According to r2SCAN meta-GGA, Na₂PdC₂ (sodium palladium carbide) [P3̄m1, trigonal] has a band gap's slope at 300 K (by thermal expansion) of -0.06 meV/K, a band gap's zero point shift (by thermal expansion) of 2 meV and a band gap's shift at 300 K (by thermal expansion) of -11 meV.
According to r2SCAN+U, ScV(PO₄)₂ [C2/m, monoclinic] has a rms displacement along one axis at 298 K (Sc) of 0.075 Å, a rms displacement along one axis at 298 K (V) of 0.064 Å, a rms displacement along one axis at 298 K (P) of 0.062 Å and a rms displacement along one axis at 298 K (O) of 0.080 Å.
According to r2SCAN meta-GGA, Ba2AgScO4 [P4/mmm] has a formation energy of -2.71 eV per atom.
At the r2SCAN meta-GGA level, Zn2Sn2AsP3 [C2] shows an elastic constant (C44) of 54.0 GPa, an elastic constant (C55) of 37.6 GPa, an elastic constant (C66) of 54.2 GPa, an elastic constant (C15) of -12.2 GPa, an elastic constant (C25) of 0.0 GPa and an elastic constant (C35) of 13.1 GPa.
At the r2SCAN + spin-orbit coupling level, holes in Ba3CaTi2O8 [P-3m1] shows a Seebeck coefficient at 900 K (doping 1e+18 per cm³) of 877 μV/K, a Seebeck coefficient at 900 K (doping 1e+19 per cm³) of 678 μV/K, a Seebeck coefficient at 900 K (doping 1e+20 per cm³) of 480 μV/K and a Seebeck coefficient at 900 K (doping 1e+21 per cm³) of 282 μV/K.
At the r2SCAN+U level, Mn₃Cr₂Si₃O₁₂ [Ia3̄d, cubic] (T = 600 K) shows a lattice thermal conductivity of 2.3 W/(m K), an isotopically pure lattice thermal conductivity of 2.4 W/(m K), a lattice thermal conductivity in 100 nm grains of 2.2 W/(m K), a lattice thermal diffusivity of 0.64 mm²/s, an isochoric heat capacity of 3.61 MJ/(m³ K) and a heat capacity weighted anharmonic linewidth percent of frequency of 5.3.
At the r2SCAN + spin-orbit coupling level, mobile holes (h⁺) in AgVF₆ (silver vanadium fluoride) [C2/m, monoclinic] (remark: The undoped crystal's own electrons and holes change the coefficient by 10 μV/K or more up to 10¹⁹ per cm³ at 900 K, and the second set's often at heavier doping and lower temperature too. Those values hang on the gap, and on giving electrons and holes the same relaxation time. r2SCAN usually makes a gap too narrow. HSE06 gives these bands a gap of 2.10 eV) shows a Seebeck coefficient at 600 K (doping 1e+18 per cm³) of 798 μV/K, a Seebeck coefficient at 600 K (doping 1e+19 per cm³) of 602 μV/K, a Seebeck coefficient at 600 K (doping 1e+20 per cm³) of 405 μV/K and a Seebeck coefficient at 600 K (doping 1e+21 per cm³) of 215 μV/K.
According to r2SCAN meta-GGA, alpha-BBO (remark: without LO-TO splitting) has a highest zone-center phonon frequency of 1531 cm⁻¹.